Simulation summary

r2SCAN+rVV10 gives tungsten ruthenium nickel silicide (W2RuNi2Si4) [P3m1] a density of states within about 0.2 eV of the Fermi level of 0.400 states/eV per atom.

mBEEF gives the (110) facet of Hf-Co-Ag compound Hf4CoAg [P4/mmm] (slab thickness = 4.5 Å) a density of states within about 0.2 eV of the Fermi level of 0.961 states/eV per atom and a largest spin moment on one atom of 1.021 μB.

r2SCAN gives the (10-10) surface of Y3Pd2Ga3Ge [P-62m] (6.4 Å film) a density of states within about 0.2 eV of the Fermi level of 0.603 states/eV per atom.

optB86b-vdW predicts that V3Cr2 [I4/mmm] has a density of states within about 0.2 eV of the Fermi level of 1.179 states/eV per atom.

r2SCAN predicts that the (010) facet of Rh-Cu compound Rh5Cu [C2/m] (slab thickness = 3.8 Å) has a density of states within about 0.2 eV of the Fermi level of 1.899 states/eV per atom.

PBEsol predicts that the (100) surface of TiTa [P4/nmm] (14.7 Å film) has a density of states within about 0.2 eV of the Fermi level of 1.601 states/eV per atom.

HISS predicts that a (101) film of Ta3B2 (about 9 Å thick, with Hf for the outermost Ta) has a density of states within about 0.2 eV of the Fermi level of 0.328 states/eV per atom.

HSE06 gives Ta2Nb2CN3 [P-3m1] a density of states within about 0.2 eV of the Fermi level of 0.302 states/eV per atom.

PBEsol predicts that the (001) surface of PdCuSn [I4/mmm] (6.8 Å film) (remark: doubtful) has a density of states within about 0.2 eV of the Fermi level of 0.446 states/eV per atom.

PBEsol gives the (101) facet of Ti-Ru compound Ti3Ru2 [P4/mmm] (slab thickness = 6.0 Å) a density of states within about 0.2 eV of the Fermi level of 0.982 states/eV per atom.

PBEsol predicts that the (10-10) facet of Pd-Au compound PdAu3 [P63/mmc] (slab thickness = 9.8 Å) has a density of states within about 0.2 eV of the Fermi level of 0.317 states/eV per atom.

HSE06 gives the (10-10) surface of SrMgAg2In2 [P-3m1] (12.3 Å film) a density of states within about 0.2 eV of the Fermi level of 0.464 states/eV per atom.

PBEsol predicts that Hf3ZrC2N2 [C2/m] has a density of states within about 0.2 eV of the Fermi level of 0.236 states/eV per atom.

HSE06 predicts that lanthanum aluminum germanide (La2Al2Ge) [Cmcm] has a density of states within about 0.2 eV of the Fermi level of 0.610 states/eV per atom.

PBEsol gives the (001) surface of Hf4S [P2/c] (5.7 Å film) a density of states within about 0.2 eV of the Fermi level of 1.253 states/eV per atom.

HSE06 predicts that the (100) facet of Y-Pd-In compound Y2Pd2In [P4/mbm] (slab thickness = 15.3 Å) has a density of states within about 0.2 eV of the Fermi level of 0.467 states/eV per atom.

HSE03 predicts that B1 NpSb has a density of states within about 0.2 eV of the Fermi level of 1.066 states/eV per atom, a spin polarisation near the Fermi level of 84.23 % and a largest spin moment on one atom of 3.564 μB. In the lab, it shows an ordered moment of 2.5 μB (NaCl type, for Np).

WC predicts that a (001) thin film of Au-Ag-Ga compound Au5Ag6Ga (thickness ≈ 12 Å, indexed as {110} in the underlying tetragonal cell, Cd substituted for the outermost Ag) has a density of states within about 0.2 eV of the Fermi level of 0.297 states/eV per atom.

HSE06 gives a (001) film of Ti3In (about 10 Å thick ({10-10} on the underlying hexagonal axes)) a density of states within about 0.2 eV of the Fermi level of 0.624 states/eV per atom.

r2SCAN gives the (110) surface of Mg3VRh4 [P4/mmm] (10.8 Å film) a density of states within about 0.2 eV of the Fermi level of 0.547 states/eV per atom, a spin polarisation near the Fermi level of 3.25 % and a largest spin moment on one atom of 1.576 μB.

HSE12s predicts that the Y-Hf-Cu compound YHfCu4 [P4/mmm] has a density of states within about 0.2 eV of the Fermi level of 0.398 states/eV per atom.

r2SCAN gives the (11-20) facet of yttrium nitride (Y3N2) [R-3m] (slab thickness = 3.5 Å) a density of states within about 0.2 eV of the Fermi level of 0.868 states/eV per atom.

LDA predicts that the (110) facet of Ca-Zn-Al compound Ca4ZnAl [P4/mmm] (slab thickness = 7.8 Å) (remark: doubtful) has a density of states within about 0.2 eV of the Fermi level of 0.871 states/eV per atom.

HSE06 gives the (10-10) facet of La-Zn-Al compound La2Zn3Al6 [P-62m] (slab thickness = 6.7 Å) a density of states within about 0.2 eV of the Fermi level of 0.510 states/eV per atom.